anticotunnite lithium oxide | LAK | m_e* 0.87 m₀
cadmium sulfide (R3m, rhombohedral), +1.5% uniaxial strain along [1-100] | PBEsol | m_e* 0.12 m₀; vs measured: unstrained CdS (P63mc): electron mass = 0.2 m_e (0 K)
KYNiCl6 (P312, trigonal) | PBEsol (remark: doubtful) | m_e* 6.96 m₀
Li5CuO2Te (P4/mmm) | PBEsol | m_e* 0.61 m₀
ilmenite-type zinc metasilicate (R-3, rhombohedral), +1.2% uniaxial strain along [0001] | PBEsol | m_e* 0.34 m₀
GdVO4 (P4/nbm) | HSE12s | m_e* 1.03 m₀
Cd4SnSiO8 (P2/m), at 4.5 GPa | PBEsol | m_e* 0.17 m₀
SrMg2Bi2O8 (R-3, rhombohedral) | PBEsol | m_e* 0.23 m₀